model Ru native oxide: disordered RuO$_{2}$ overlayer on Ru(0001), 3.8 OH per nm², reaction HfCl4 → HfCl3* + Cl* at a full inhibitor layer of aniline (bound by aniline + OH* → C6H6N* + H2O; 3.8 per nm²), surface cell area 1.57 nm² | rev-vdW-DF2//r2SCAN+rVV10 (remark: not checked against measurements; its electronic state is in doubt; one patch of a glass that a learned potential made; other bonds change too) | ΔE, separated reactants → adsorbed products -0.36 eV
O$_{3}$ adsorbed on the clean MgO(100) surface, non-dissociative adsorption, θ = 0.71 nm⁻² | r2SCAN+rVV10 (remark: the gap nearly closes, so it's sensitive to the cell and method) | deformation energy of the substrate 0.08 eV | adsorbate preparation energy 0.05 eV | adsorbate-slab interaction energy, excluding deformation energies -1.05 eV | nonlocal dispersion contribution to the adsorption energy -0.16 eV | adsorption-induced change in zero-point energy 0.04 eV | highest harmonic ν̃ of the adsorbate 1112 cm^-1
fluorinated monoclinic HfO2(-111), with 18.3 F per nm², ligand transfer F* + BCl3 → Cl* + BFCl2, which hands Cl to a top Hf atom (originally bonded to 5 F and 3 O), 1.31 nm² cell | ωB97M-V//r2SCAN+rVV10 (remark: not checked against measurements; a surface atom is also pulled from its site; the product has a lower form; the starting site has a lower form; the surface is metastable, as it has a lower form) | ΔE (separated reactants → separated products) 0.54 eV | desorption energy of the volatile product 0.68 eV
α-Al$_{2}$O$_{3}$(0001) (initially bare) at a coverage of 2.9 HCl/nm², 1.37 nm² supercell | r2SCAN+rVV10 (remark: from a provisional projection) | initial-state average ICOHP of the back bonds to Al left unbroken, for surface O that gains 1 added H neighbors -5.83 eV | mean ICOHP of remaining oxygen–aluminum back bonds after the modification at surface O attached to 1 added H -4.02 eV